Simulation summary

Q: What does r²SCAN give for LaPd$_{2}$Sb$_{2}$ (P4/nmm, tetragonal)?
A: The interband ε$_{2}$ at 3 eV is 10 and the interband ε$_{2}$ at 5 eV is 7.8.

Q: What does r²SCAN give for ScNi4Ga2 (Fmmm)?
A: The ratio of absorption cross-section to particle volume for a small sphere suspended in water at wavelengths of 400 to 700 nm is 18 μm²/μm³ and the ratio of absorption cross-section to particle volume for a small sphere suspended in water at wavelengths of 700 to 1350 nm is 6.6 μm²/μm³.

Q: What does r²SCAN give for Ag$_{8}$Zn (I4/mmm, tetragonal)?
A: The average volume per atom is 17.0 A^3/atom.

Q: What does r²SCAN+U give for BaBi$_{4}$Cu$_{3}$O$_{12}$ (Im$\bar{3}$, cubic)?
A: The Ba 5d projected DOS at the Fermi level (states/eV per Ba atom) is 0.005, the Bi 6s projected DOS at the Fermi level (states/eV per Bi atom) is 0.12, the Bi 6p projected DOS at the Fermi level (states/eV per Bi atom) is 0.021, the Cu 3d projected DOS at the Fermi level (states/eV per Cu atom) is 0.076 and the O 2p projected DOS at the Fermi level (states/eV per O atom) is 0.12.

Task: estimate the r²SCAN result for La$_{2}$HfIn$_{9}$ (P4/mmm, tetragonal).
Answer: interband ε$_{2}$ at 0.5 eV 121, interband ε$_{2}$ at 0.75 eV 49, interband ε$_{2}$ at 1 eV 33, interband ε$_{2}$ at 1.25 eV 35, interband ε$_{2}$ at 1.5 eV 35 and interband ε$_{2}$ at 2 eV 22

Task: estimate the r²SCAN result for Sr2MgPd3Ge4 (P-4m2).
Answer: nearest-neighbour Pd–Ge distance 2.53 angstrom, nearest-neighbour Mg–Ge distance 2.66 angstrom and nearest-neighbour Sr–Ge distance 3.33 angstrom

Task: estimate the r²SCAN result for ErNi2P2 (I4/mmm).
Answer: erbium 5d occupation number per atom 2.4, nickel 3d occupation number per atom 8.9, Ni 3d-band center vs. E$_{F}$ (occupied states) -2.60 eV, phosphorus 3p occupation number per atom 3.7 and P 3p-band center vs. E$_{F}$ (occupied states) -5.49 eV

Task: estimate the r²SCAN result for SmZn$_{3}$P$_{3}$ (P6$_{3}$/mmc, hexagonal).
Answer: energy offset between the first and second valence bands 0.00 eV